First-principles data

Compound; Space group; Theory; Remark; Result; experiment
rock-salt silver monobromide; -; r2SCAN-L; -; TO phonon frequency at Γ 80.7 cm-1; zone-centre TO phonon = 79.6 cm⁻¹ (single crystal, 298 K)
pyrochlore LHO; No. 227; HSE06+D3; the highest polar mode's; TO phonon frequency at Γ 517 cm-1; -
rock-salt LiCl; Fm-3m; SCAN; -; TO phonon frequency at Γ 199 cm-1; zone-centre TO phonon = 191 cm⁻¹ (infrared reflectivity oscillator fit)
dilithium hexafluorozirconate; No. 162; LDA; the highest polar mode's; TO phonon frequency at Γ 507 cm-1; -
olivine-type lithium nickel phosphate; -; r2SCAN+rVV10; the highest polar mode's; TO phonon frequency at Γ 1135 cm-1; -
Cu3N; Pm-3m; rVV10; the highest polar mode's; TO phonon frequency at Γ 611 cm-1; -
rock-salt titanium(III) nitride; -; r2SCAN; -; TO phonon frequency at Γ 523 cm-1; -
zinc-blende mercury(II) telluride; -; RPBE; -; TO phonon frequency at Γ 85.9 cm-1; zone-centre TO phonon = 116 cm⁻¹
CsCl-type CsI; Pm-3m; optB88-vdW; -; TO phonon frequency at Γ 63.8 cm-1; zone-centre TO phonon = 63.7 cm⁻¹ (table mostly at 300 K)
elemental silicon-I; -; BEEF-vdW; -; "TO phonon frequency at Γ 510 cm-1; ωLO(q → 0) 510 cm-1"; zone-centre TO phonon = 519.5 cm⁻¹ (diamond, Raman), zone-centre LO phonon = 520 cm⁻¹ (diamond, degenerate with TO, Raman)
rock-salt LaS; Fm-3m; r2SCAN+D3; -; TO phonon frequency at Γ 265 cm-1; -
c-boron nitride; -; revTPSS; -; TO phonon frequency at Γ 1024 cm-1; zone-centre TO phonon = 1055 cm⁻¹ (cubic, polycrystal, Raman scattering)
rock-salt lead monotelluride; No. 225; LAK; negative for an imaginary frequency, so the structure is unstable in this method; TO phonon frequency at Γ -56.4 cm-1; zone-centre TO phonon = 32 cm⁻¹
elpasolite cesium sodium iron chloride; -; HSE06+D3; the highest polar mode's; TO phonon frequency at Γ 264 cm-1; -
brucite MDH; No. 164; B3LYP; the highest polar mode's; TO phonon frequency at Γ 3872 cm-1; -
rock-salt lithium bromide; -; BLYP; -; TO phonon frequency at Γ 77.8 cm-1; zone-centre TO phonon = 170.9 cm⁻¹ (300 K)